First-principles data

RPBE//rev-vdW-DF2 run on the reaction Ru(Me-amd)2(CO)2* → Ru(CH3NC(CH3)NCH2)(Me-amd)(CO)2* + H* on Al-terminated RuAl(100) precovered with 14.9 Al per nm², 1.61 nm² cell, Me-amd: N,N'-dimethylacetamidinate (remark: the surface itself rearranges; the layer is metastable; it binds differently on the clean surface) finished: TS energy shift, covered minus clean surface, gas-referenced = 0.19 eV
HSE06 ΔSCF on r2SCAN geometries run on CdTe, tellurium vacancy defect, charge +2, atom: Te with 4 Cd at 2.76 to 2.88 Å, 4.7 Å from the defect (remark: such values missed their lab check, which had only other elements) finished: Te 3d core-level shift relative to the perfect crystal = 0.60 eV
r2SCAN run on 4H-SiC, ruthenium atom occupying a silicon lattice site, at a hexagonal (h) Si lattice site, total spin moment 0 μB in the 0 charge state and 1 μB in the -1 charge state (remark: such energies were too low in their lab check) finished: vertical excitation energy from the defect level to the CBM, initial charge state -1 = 0.52 eV, vertical emission energy for radiative hole capture at charge state -1 = 2.09 eV, vertical photoionization energy for hole emission from charge state 0 = 2.60 eV
transition-state theory on HSE06-D3(BJ)//r2SCAN+rVV10 run on monolayer MoS2 with a top-layer S vacancy fraction of 1/16, etch step PF3(g) → F (on 2 Mo) + PF2 (near the surface, with no covalent bond to it) (PF3 breaking its P-F bond), 1.40 nm² surface cell (remark: not checked against measurements) finished: log10 reaction rate (s⁻¹ per free site, from gas, 1 Torr, 25 °C) = -21.2, log10 reaction rate (s⁻¹ per free site, from gas, 1 Torr, 250 °C) = -11.1, log10 reaction rate (s⁻¹ per free site, from gas, 1 Torr, 600 °C) = -5.4, log10 k (k in s⁻¹, reaction from the adsorbed state, 25 °C) = -15.8, log10 k (k in s⁻¹, reaction from the adsorbed state, 250 °C) = -3.8, log10 k (k in s⁻¹, reaction from the adsorbed state, 600 °C) = 2.7
r2SCAN on r2SCAN+rVV10 geometries run on pristine monoclinic HfO2(001), surface O atom (bonded to 2 Hf, and to Zr of the adsorbate; 0.2 Å above the adsorbate-free surface's top heavy atom) beside intact adsorbed ZrCl4, areal coverage of 0.95 per square nanometer (remark: the surface is metastable, as it has a lower form; partly dissociated, with a bond stretched by over 18%; a bond of the surface opens) finished: initial-state Bader charge of O (no core hole) = -1.28 e, final-state partial charge on O from Bader analysis, including the charge of the core hole = -0.79 e
r2SCAN run on Al3Lu [Pm-3m], lutetium vacancy defect next to interstitial oxygen finished: relaxation volume in a 216-site supercell = 0.9 Å^3, minimum interatomic distance between the defect atom and Al = 1.79 angstrom, O–vacancy-centre distance = 1.92 angstrom, net atomic charge of the O defect atom from Bader analysis = -1.85 e
PBEsol ΔSCF on r2SCAN+rVV10 geometries run on bare NiSi(010), in the setting Pnma, whose b is the shortest axis, C atom (bonded to H and 2 C, and to Ni of the surface) of intact adsorbed Ru(EtCp)2, coverage 0.44 per nm² (remark: its lab check passed, but had no case like this; the thin slab distorts; the surface is metastable, as it has a lower form; partly dissociated, with a bond stretched by over 18%) finished: binding energy of the C 1s photoemission line (zero at the Fermi level, calibrated using one measured line) = 284.23 eV
LC-ωPBE-D3(BJ)/SMD//B3LYP-D4 run on aqueous cleavage of the Sn-O bond of Sn(OH)3-OIn(OH)2(H2O) (a cluster model of an oxide of In, Ga, Zn or Sn, such as IGZO or ITO) by HF with H3O⁺, reactants plus 3 explicit H2O, preformed etchant complex conc. 1 M, incoming group attaches to the metal first (remark: this method missed its lab check; includes the metal's uptake of water; the metal may hold too few waters; forms with a further bridge, which can be much lower, were left out) finished: relative free energy ΔG of IM1 at 25 °C (bond still intact, new ligand other than water at the metal centre, separated reactants taken as zero) = -177.1 kJ/mol, G(INT2) − G(separated reactants) at 25 °C (bond intact, new non-aqua ligand on the metal) = -124.7 kJ/mol, Gibbs free energy of TS3 (Sn-O bond cleavage) relative to the separated reactants at 25 °C = -123.7 kJ/mol, Gibbs free energy of the product complex relative to the separated reactants at 25 °C = -154.4 kJ/mol